Simulation summary

Q: What does r2SCAN+rVV10 give for Sc16O15 (R-3m)?
A: The magnetic moment per atom is 0.0 μ_B/atom.

Task: estimate the r²SCAN result for CaMg11Pd (C2/m).
Answer: magnetic moment per atom 0.0 μ_B/atom

Q: What does r2SCAN+rVV10 give for orthorhombic antiperovskite Ca3AsN?
A: The magnetic moment per atom is 0.0 μ_B/atom.

Task: estimate the r2SCAN0 result for LiCa7(O2)8 (P1) (remark: the magnetic order is undecided).
Answer: magnetic moment per atom 0.0 μ_B/atom

Task: estimate the r2SCANh result for cubic antiperovskite Sr3BiN.
Answer: magnetic moment per atom 0.0 μ_B/atom

Q: What does r²SCAN give for ordered In0.5Ga0.5Br2 (P2/c)?
A: The magnetic moment per atom is 0.0 μ_B/atom.

Task: estimate the r²SCAN result for LiMnVO4 (Cmcm).
Answer: magnetic moment per atom 0.0 μ_B/atom

Q: What does r2SCAN+rVV10 give for ZrSbSe (C2/m)?
A: The magnetic moment per atom is 0.0 μ_B/atom.

Q: What does HSE06 give for LaNb3O9 (P2_1/m)?
A: The magnetic moment per atom is 0.0 μ_B/atom.

Q: What does r²SCAN give for CdAlSbSe (R3m)?
A: The magnetic moment per atom is 0.0 μ_B/atom.

Q: What does r2SCAN+rVV10 give for alpha-P4S3?
A: The magnetic moment per atom is 0.0 μ_B/atom.

Q: What does r2SCAN+rVV10 give for In32GeP31 (P-43m)?
A: The magnetic moment per atom is 0.0 μ_B/atom.

Task: estimate the r2SCAN+rVV10 result for CsNaTe (P4/nmm).
Answer: magnetic moment per atom 0.0 μ_B/atom

Task: estimate the r²SCAN result for LaNiRhIn (Pmma).
Answer: magnetic moment per atom 0.0 μ_B/atom

Q: What does r²SCAN give for LaPdZn (Pnma)?
A: The magnetic moment per atom is 0.0 μ_B/atom.

Task: estimate the rev-vdW-DF2 result for Mg2In2S5 (P-3m1).
Answer: magnetic moment per atom 0.0 μ_B/atom

Q: What does r²SCAN give for In7Ga8Al16CrO48 (C2) (remark: the magnetic order is undecided)?
A: The magnetic moment per atom is 0.0 μ_B/atom.

Task: estimate the HSE06+D3 result for Rb2CdSnTe4 (I-42m).
Answer: magnetic moment per atom 0.0 μ_B/atom

Task: estimate the r2SCANh result for full-Heusler Fe2TiSi.
Answer: magnetic moment per atom 0.0 μ_B/atom

Q: What does r2SCANh give for Cu2NiSiO5 (C2/m)?
A: The magnetic moment per atom is 0.0 μ_B/atom.

Q: What does PBEsol give for LaIr2Ga2 (P4/nmm)?
A: The magnetic moment per atom is 0.0 μ_B/atom.

Task: estimate the r²SCAN result for Tb16WP15 (Im-3m) (remark: 4f moments left out).
Answer: magnetic moment per atom 0.0 μ_B/atom

Q: What does r²SCAN give for Sr16Sc15GaO40 (Cm)?
A: The magnetic moment per atom is 0.0 μ_B/atom.

Task: estimate the r2SCAN+rVV10 result for La4Sb2O (I4/mmm).
Answer: magnetic moment per atom 0.0 μ_B/atom

Q: What does r2SCAN+rVV10 give for Ni3Bi2S2 (I2_13)?
A: The magnetic moment per atom is 0.0 μ_B/atom.

Q: What does r2SCAN+rVV10 give for 1T'-MoTe2?
A: The magnetic moment per atom is 0.0 μ_B/atom.

Task: estimate the r²SCAN result for Cu2GeTeSe2 (Imm2).
Answer: magnetic moment per atom 0.0 μ_B/atom

Q: What does HSEsol give for NbWO5 (P-1)?
A: The magnetic moment per atom is 0.0 μ_B/atom.

Task: estimate the r2SCAN+rVV10 result for RbLuZnSe3 (Cmcm).
Answer: magnetic moment per atom 0.0 μ_B/atom

Q: What does r2SCANh give for Ag8Ga7SbO16 (P1)?
A: The magnetic moment per atom is 0.0 μ_B/atom.

Task: estimate the r2SCAN+rVV10 result for LaHfSbO6 (P312).
Answer: magnetic moment per atom 0.0 μ_B/atom

Q: What does r2SCAN+rVV10 give for Y5Ag2Bi (I4/mcm)?
A: The magnetic moment per atom is 0.0 μ_B/atom.